reactant complex of the gas-phase ligand exchange Ni(acac)2 + SiH3N(CH3)2 → Ni(N(CH3)2)(acac) + SiH3OC(CH3)(CHC(CH3)(O)), triplet; acac: acetylacetonate by ωB97X-D3(BJ) → Ni-O distance (bond that the reaction breaks) 2.00 Å, Ni-O Mayer bond order (bond that the reaction breaks) 0.94, Si-N distance (bond that the reaction breaks) 1.77 Å, Si-N Mayer bond order (bond that the reaction breaks) 0.92, Ni-N distance (bond that the reaction forms) 2.11 Å, Ni-N Mayer bond order (bond that the reaction forms) 0.39
gas-phase protolysis Ni(dmap)2 + CH3OH → Ni(CH3O)(dmap) + Hdmap, Hdmap: 1-dimethylamino-2-propanol, dmap: 1-dimethylamino-2-propoxide by ωB97X-D3(BJ) → Ni-O distance (reacting bond in the first reactant) 1.84 Å, Ni-O Mayer bond order (reacting bond in the first reactant) 1.19, Hirshfeld charge on the Ni in the first reactant 0.17 e, H-O distance (reacting bond in the second reactant) 0.96 Å, H-O Mayer bond order (reacting bond in the second reactant) 0.98